DFT results

Compound	Space group	System	Functional	Remark	Result
gaseous NbF3	-	name: niobium trifluoride	ωB97M-V//ωB97X-D3(BJ)	the singlet is spin-contaminated, so the true gap may differ much; a ground state's spin is unsure	ΔE<sub>elec</sub>(singlet − triplet) 0.06 eV
MgCp2 adsorbed on 4H-SiC(0001), with one OH on each top Si atom	-	not dissociated, surface concentration 1.02E14 cm-2	ωB97M-V//r2SCAN+rVV10	not checked against measurements; an idealized termination	ΔE<sub>ads</sub> (negative means binding) -0.56 eV
Ir	#225	Re at a substitutional site	LAK + defect scattering theory	spin-orbit coupling would change it	dilute-limit defect resistivity per at.% 1.54 μΩ cm per at.%
non-crystalline In-Zn oxide of metal composition In:Zn = 1:5	-	In atom (bonded to 6 O; 3.96 Å from the defect) at interstitial H (charge -1; as a hydroxyl; nearest metals Zn at 2.3 Å, Zn at 2.3 Å, In at 2.5 Å, Zn at 2.6 Å and Zn at 2.6 Å)	HSE06 on r2SCAN geometries	such values missed their lab check, which had only other elements; a learned potential made the glass; it may ionize in a larger cell; metals trap two of the electrons, and in HSE06 such forms are almost never as stable as charge +1; includes a lasting rearrangement of the glass	¹¹⁵In nuclear quadrupole coupling constant (C_Q) 213 MHz
Zr(NMe2)4 adsorbed on amorphous Si3N4 with 4.3 NH2 and 4.3 NH per nm²	-	not dissociated, surface concentration 0.86E14 cm-2	HSE06-D3//r2SCAN+rVV10	not checked against measurements; partly dissociated, with a bond stretched by over 18%; one small patch, and a learned potential made the glass; the surface is metastable, as it has a lower form; a bond of the surface opens	ΔE<sub>ads</sub> (negative means binding) -1.85 eV
non-crystalline Al<sub>2</sub>O<sub>3</sub> with 7.2 surface OH groups per square nanometer	-	tricarbonyl(cycloheptatriene)molybdenum adsorbed on a full inhibitor layer of butylphosphonic acid (bound by BuPO3H2 + OH* → PC4H10O3* + H2O; 5.4 per nm²), 1.11 nm² supercell	optB88-vdW//r2SCAN+rVV10	not checked against measurements; one patch of a glass that a learned potential made; the reference layer relaxed to a lower form; the slab has a lower form	non-dissociative adsorption energy (negative if bound) -0.96 eV
gas-phase dissociative ionization e⁻ + Zr(NH2)(NMe2) → Zr(NMe2) + NH2⁺ + 2 e⁻	-	-	PBE0-D3(BJ)//ωB97X-D3(BJ)	not checked against measurements; a ground state's spin is unsure	thermochemical threshold at 0 K 15.42 eV
Ar–Cu pair (neutral atoms, isolated)	-	ΔE = E<sub>pair</sub> − ΣE_atom, lowest electronic state identified	scalar-relativistic Hartree-Fock	not checked against measurements	interatomic potential energy U(r) at r = 1.8 Å 3.175 eV; interatomic potential energy U(r) at r = 2 Å 1.777 eV; interatomic potential energy U(r) at r = 2.2 Å 1.134 eV; interatomic potential energy U(r) at r = 2.4 Å 0.806 eV; interatomic potential energy U(r) at r = 2.6 Å 0.617 eV; interatomic potential energy U(r) at r = 2.8 Å 0.481 eV
AbA-BcB-AbA-BcB-stacked 4-layer WSe<sub>2</sub>	-	bottom-up stacking notation, uppercase anions	r2SCAN+rVV10	-	lattice const. (fixed to the 1L value) 3.303 angstrom; electrostatic potential step Δφ across the slab (vacuum above minus below) -47.1 mV; out-of-plane polarization P_2D (positive upward) -0.417 pC/m
amorphous indium gallium zinc oxide with an atomic ratio of In:Ga:Zn = 10:1:1	-	O atom (bonded to 2 In and 1 Ga; 2.94 Å from the defect) at an O vacancy holding one H (charge -1; as H on metal; the missing O was bonded to 3 In; nearest metals Ga at 1.6 Å, In at 2.1 Å, In at 2.1 Å, In at 2.2 Å and In at 3.9 Å)	LAK on r2SCAN geometries	such values missed their lab check; a learned potential made the glass; it may ionize in a larger cell; metals trap two of the electrons, and in HSE06 such forms are almost never as stable as charge +1	nuclear quadrupole coupling constant C_Q of ¹⁷O 3.78 MHz
gaseous n-C6H14	-	name: hexane	ωB97X-D3(BJ)	-	R_C–H 1.103 angstrom; carbon-carbon bond distance 1.528 angstrom
substrate-free Hf<sub>0.5</sub>Zr<sub>0.5</sub>O<sub>2</sub> film with a thickness of 2 cation layers, cut parallel to the (111) plane of the polar Pca21 crystal	-	polarization along c, alternating Hf and Zr planes, 1 F⁻ adsorbed on the positive surface and as many O replaced by F on the negative surface per 45 Å² cell	r2SCAN+rVV10	the same calculation in HSE06 missed its lab check; the k-mesh can miss a band edge	bulk-referenced ionization potential of the positively polarized surface 7.80 eV; ionisation energy I from bulk E<sub>v</sub> at the surface with negative bound charge 7.26 eV
surface reaction (CH<sub>3</sub>)<sub>3</sub>CNH<sub>2</sub>(a) → (CH<sub>3</sub>)<sub>3</sub>CNH(a) + H(a) on the Si termination of hexagonal MoSi<sub>2</sub>(10-11)	-	-	RPBE//rev-vdW-DF2	not checked against measurements	ΔE<sub>rxn</sub> (species adsorbed separately) -0.24 eV
Rh lattice-matched in-plane to an Au(111) substrate	-	-	RPBE	the same calculation in r2SCAN+rVV10 missed its lab check on wetting	ΔE<sub>f</sub> (ML 1) per atom vs. unstrained bulk metal, negative for wetting 1.06 eV; energy per atom to add ML 2, referenced to strain-free bulk metal 0.07 eV; energy per atom to add ML 3, referenced to strain-free bulk metal 0.20 eV; areal energy cost of depositing the first monolayer from the bulk metal (negative if favorable) 2.23 J/m²; energy released per atom on forming the first monolayer from free gas-phase atoms (positive if exothermic) 3.92 eV; energy of the substrate-capped first monolayer relative to the uncapped overlayer, per film atom -0.51 eV
(0001) surface of α-quartz (SiO<sub>2</sub>) with 9.7 geminal silanol groups per nm²	-	C atom (in C3H9Si; bonded to 3 H and Si; one of 3 alike) of the adsorbed product of the step O-H* + SiMe3(NMe2) → O-SiMe3* + HNMe2, coverage = 0.70/nm2	HSE06 ΔSCF on r2SCAN+rVV10 geometries	not checked against measurements; the product may have lower forms	C 1s CLS (reference: C bonded to 3 H and 1 Si in gaseous TMSDMA) -0.06 eV
Al-terminated Al<sub>3</sub>Ta(110) with an adlayer of O atoms	-	surface cell area 1.4 nm²	rev-vdW-DF2	not checked against measurements; the surface itself rearranges; at best metastable in rev-vdW-DF2; lies above a mixture of thinner and denser layers in rev-vdW-DF2; may be far too high, as forms that rebuild the surface were set aside	E<sub>f</sub> per adsorbate at 18.6 nm⁻² (average, referenced to O<sub>2</sub>(g)) -4.18 eV; E<sub>f</sub> per adsorbate at 19.4 nm⁻² (average, referenced to O<sub>2</sub>(g)) -4.18 eV
pristine GaN (10-10) facet	-	Si atom (in C3H9Si; bonded to 3 C, and to N of the surface) of the adsorbed product of the step SiMe3(NMe2) → SiMe3* + NMe2*, coverage = 1.01/nm2	r2SCAN ΔSCF on r2SCAN+rVV10 geometries	its lab check passed, but had no case like this; the product may have lower forms	Si 2p3/2 core ionization energy (relative to the vacuum level of the surface with no adsorbate, calibrated using one experimental peak) 105.48 eV
TiN	Fm-3m	free-standing 0.96 nm diameter [100] nanowire, 32 atoms per repeat, as Ti16N16, 300 K, current along the wire	DFT (r2SCAN)	not checked against measurements; magnetic here, unlike the bulk, perhaps spuriously; its moments gain little, and may vanish with more k-points	ballistic conductance for a Fermi level shift of -0.2 eV 9.66 G₀; ballistic conductance for a Fermi level shift of -0.1 eV 9.15 G₀; ballistic conductance for a Fermi level shift of +0.1 eV 10.3 G₀; ballistic conductance for a Fermi level shift of +0.2 eV 10.6 G₀
gaseous (CH3)3CNCH	-	-	ωB97M-V//ωB97X-D3(BJ)	not checked against measurements	adiabatic electron affinity 0.61 eV
the gas-phase reaction SiCl3(CH2CH2CH3) + Si(OH)(NH2)3 → Si(NH2)3(OSiCl2(CH2CH2CH3)) + HCl	-	second reactant: a molecular model of a silanol on nitride; surface modeled: silicon nitride	r2SCAN-D4//ωB97X-D3(BJ)	not checked against measurements	ΔH<sub>rxn</sub> at 298 K -41.8 kJ/mol
CoSi<sub>2</sub>	#225	free-standing (110) slab, 0.75 nm thick,, thickness: 4 atomic layers, top-side adsorbate: ordered H at 5 atoms/nm², temperature: 300 K, transport direction: [1-10]	PBEsol on rescaled r2SCAN geometries	not checked against measurements	ballistic conductance per unit width 6.56 G₀/nm; specific ballistic conductance G<sub>b</sub>/A 0.676 ×10¹⁵ S/m²; ratio of ballistic conductance per cross-sectional area to that of the bulk 0.841; fraction of bulk conductivity at the same constant scattering time 0.475; ballistic conductance relative to the clean film along the same crystal direction 0.898
CH<sub>2</sub> on Si(100)(2×1) with a single OH and a single H on each dimer, the OH groups aligned on one side of the row	-	coverage 0.85 per nm², reacted: its C on 2 Si, inserted into a surface bond, and in the surface 1 Si-Si bond opened	r2SCAN+rVV10	not checked against measurements; other products may be lower	reactive chemisorption energy, gas-phase reference (negative = exothermic) -4.87 eV
bare Ru(0001) slab	-	reaction HfCp2Cl2 → C10H9Cl2Hf* + H* (by C-H scission; HfCp2Cl2 = dichlorobis(cyclopentadienyl)hafnium) at a full inhibitor layer of acetylacetone (enol) (bound by Hacac → C5H7O2* + ½ H2; 2.5 per nm²), less one molecule per cell,, 1.57 nm² supercell	r2SCAN+rVV10	not checked against measurements	saddle-point energy relative to the isolated reactants -0.30 eV; surface reaction barrier starting from the adsorbed state 0.86 eV; TS energy on the inhibited surface relative to that on the uninhibited surface, each at its best site 1.80 eV; E(adsorbed products) − E(separated reactants) -0.68 eV
baddeleyite-type HfO<sub>2</sub>	-	substitutional C on the O site, O site in a shell of 3 Hf, mean radius 2.08 Å, charge states +5 and +4 with net moments of 1 μB and 0 μB respectively	DD-r2SCAN	it has rearranged away from the named sites; one charge is never the lowest (negative U); one vibration describes it poorly; the host also self-traps holes; from an extrapolated curve; such barriers missed their lab check, and real ones can be far lower	classical hole-capture energy barrier from the crossing of the configuration-coordinate curves, initial charge +4 0.36 eV; Marcus-theory energy barrier to hole capture, initial charge +4 0.10 eV
gaseous CF2Cl⁺	-	singlet, cation of: chlorodifluoromethyl radical	ωB97X-D3(BJ)	-	stockholder (Hirshfeld) charge on C 0.41 e; Hirshfeld charge per F atom 0.11 e; stockholder (Hirshfeld) charge on Cl 0.37 e
perovskite-type SrTiO<sub>3</sub> in which lanthanum replaces 1 of the strontium atoms and aluminum replaces 1 of the titanium atoms in 4 formula units	-	lowest-energy configuration sampled, (001) thin film at -1% biaxial epitaxial strain, space group P2, a ≤ b in pseudocubic notation, monodomain at 0 K and constant strain	DFT (PBEsol)	the same calculation in r2SCAN+rVV10 missed its lab check; for one orientation of the dopants; omits the quantum motion that keeps real SrTiO3 non-polar	cross-plane relative permittivity ε<sub>r</sub> from the D–E chord between ±1 MV/cm 71.4; through-thickness polarization induced by a 1 MV/cm field (polarity with the weaker response) 6.18 μC/cm2; out-of-plane energy storage density at 1 MV/cm (stiffer polarity) 3.02 J/cm³
substoichiometric polar Pca2_1 ZrO<sub>2</sub> with uncompensated oxygen vacancies occupying 6.25% of the O sublattice	-	Zr<sub>32</sub>O<sub>60</sub> cell relaxed to zero stress, P reversal in 32 f.u., lowest-energy path obtained with no constraints imposed	HSE06 on r2SCAN+rVV10 geometries	the saddle is unconfirmed	computed energy band gap (at the transition state) 1.85 eV
adsorbate-free Si(001)-(2×1) with one Sn atom immediately below the reaction site	-	reaction BH3(g) → BH2* + H* (dissociative adsorption) at the two atoms of one dimer (bare Si and bare Si), 2.36 nm² surface cell	r2SCAN+rVV10	-	B-Si bond length of the newly formed bond in the product 1.94 angstrom; H-Si bond length of the newly formed bond in the product 1.50 angstrom
reaction SiF<sub>2</sub>N(CH<sub>3</sub>)<sub>2</sub>(a) → SiFN(CH<sub>3</sub>)<sub>2</sub>(a) + F(a) on PtSi(011), Si termination, b < a < c axis convention	-	-	RPBE//rev-vdW-DF2	-	intrinsic activation energy of the surface step, from the adsorbed reactant 0.97 eV
A-La<sub>2</sub>O<sub>3</sub>	-	H in an interstitial position complexed with a native O interstitial, charge 0, spin 1/2, about Cs symmetry, nucleus: La with 7 O at 2.32 to 2.68 Å, 2.32 Å from the atom with the most spin	hybrid DFT (HSE06)	this charge is never the stable one; the isotropic part lacks core polarization	¹³⁹La isotropic hyperfine coupling constant 168 MHz; anisotropic ¹³⁹La hyperfine coupling constant b (A∥ = a + 2b) 20.7 MHz
amorphous indium gallium zinc oxide with an atomic ratio of In:Ga:Zn = 4:2:3	-	12 O atoms (those within 4 Å of the defect) at an O vacancy (charge 0; the missing O was bonded to 3 In and 1 Zn; nearest metals Zn at 1.8 Å, In at 2.1 Å, In at 2.6 Å, In at 2.7 Å and Ga at 3.1 Å)	DFT (r2SCAN)	not checked against measurements; a learned potential made the glass	average initial-state O 1s core-level binding energy shift relative to the same atoms in the defect-free structure 0.09 eV
amorphous indium gallium zinc oxide with an atomic ratio of In:Ga:Zn = 2:1:2	-	O atom (bonded to 2 In and 2 Zn; 3.08 Å from the defect) at an O vacancy (charge 0; the missing O was bonded to 3 In and 1 Ga; nearest metals Ga at 1.8 Å, In at 2.0 Å, In at 2.4 Å, In at 2.5 Å and Ga at 3.5 Å)	HSE06 on r2SCAN geometries	such values missed their lab check; a learned potential made the glass	nuclear quadrupole coupling constant C_Q of ¹⁷O 2.15 MHz